Computed values

compound & system & theory & remark & result \\
\hline
MoO2Cl2* → MoOCl2* + O* on Mo(321) precovered with 7.2 Cl/nm² & lateral cell area: 1.11 nm² & RPBE//rev-vdW-DF2 & the layer rearranges into a higher form than its reference, and a lower one may exist & transition-state energy relative to the adsorbed reactant 0.50 eV; transition-state energy referenced to the vapour-phase reactant 0.09 eV; E_TS(covered) − E_TS(clean), both relative to the gas phase 3.94 eV \\
RhCl(CO)2* → Rh(CO)2* + Cl* on Rh(211) precovered with 11.2 H/nm² & lateral cell area: 1.07 nm² & optB88-vdW//rev-vdW-DF2 & the same calculation in rev-vdW-DF2 missed its lab check on clean surfaces' barriers; the barrier may be too high, as the path starts above the reactants' lowest state & transition-state energy relative to the adsorbed reactant 0.50 eV \\
reaction Hf(NH3)(Cp)* → Hf(Cp)* + NH3* on Hf/N-terminated HfN(100) & - & optB88-vdW//rev-vdW-DF2 & the same calculation in rev-vdW-DF2 missed its lab check; only an estimate, as no saddle converged & transition-state energy relative to the adsorbed reactant 0.38 eV \\
reaction Ru(chd)(CO)3* → Ru(chd)(CO)2* + CO* on Al-terminated RuAl(100) precovered with 14.9 Al per nm² & 1.61 nm² cell, chd: 1,3-cyclohexadiene & RPBE//rev-vdW-DF2 & the surface itself rearranges; the saddle has no imaginary mode on a rigid slab; the layer is metastable; the reactant is unbound in this method, so this means little & transition-state energy relative to the adsorbed reactant 0.71 eV \\
reaction Ir(MeCp)(chd)* → Ir(MeCp)* + chd* on Ir(111) precovered with 5.6 NH per nm² & 1.61 nm² cell, chd: 1,3-cyclohexadiene & r2SCAN+rVV10//rev-vdW-DF2 & the same calculation in rev-vdW-DF2 missed its lab check on clean surfaces' barriers; the layer has a lower arrangement that the search missed; the search may have missed a lower arrangement of the layer; a lower path, on which other bonds change too, may exist; DFT didn't follow the whole path & transition-state energy relative to the adsorbed reactant 1.97 eV; transition-state energy referenced to the vapour-phase reactant 0.76 eV \\
HCOOH* dissociation to COOH* + H* on PF3/Ru(0001) with 2.9 PF3 species/nm² & lateral cell area: 1.02 nm² & RPBE//rev-vdW-DF2 & - & transition-state energy relative to the adsorbed reactant 0.72 eV; reverse activation energy relative to the separately adsorbed products 1.12 eV; E_TS(covered) − E_TS(clean), both relative to the gas phase 0.15 eV \\
reaction Al(N(CH3)2)* → Al* + N(CH3)2* on Al/Cu-terminated θ-CuAl2(101) & - & optB88-vdW//rev-vdW-DF2 & the same calculation in rev-vdW-DF2 missed its lab check & transition-state energy relative to the adsorbed reactant 0.50 eV \\